Simulation summary

LAK on r²SCAN geometries predicts that an O atom (bonded to 4 Ga; 2.57 Å from the defect) at interstitial H (charge +1; as a hydroxyl; nearest metals Ga at 2.4 Å, Ga at 2.4 Å, Ga at 2.6 Å, Ga at 2.7 Å and Ga at 3.4 Å) in Ga2O3 in the amorphous phase (remark: such values missed their lab check; a learned potential made the glass) has a ¹⁷O quadrupolar coupling constant C_Q of 2.77 MHz.
HSE06 on r²SCAN geometries gives an O atom (neighbours In at 2.02 Å (which has 4 O), In at 2.12 Å (5 O), In at 2.13 Å (6 O); 3.0 Å from the defect) at an O vacancy holding one H (charge +1; as H on metal; the missing O was bonded to 3 In and 1 Ga; nearest metals In at 2.0 Å, In at 2.4 Å, Ga at 2.5 Å, In at 2.6 Å and In at 2.8 Å) in amorphous indium gallium oxide with an atomic In:Ga ratio of 3:1 (remark: such values missed their lab check; a learned potential made the glass; includes a lasting rearrangement of the glass) a ¹⁷O quadrupolar coupling constant C_Q of 3.29 MHz and an EFG asymmetry parameter η of 0.62.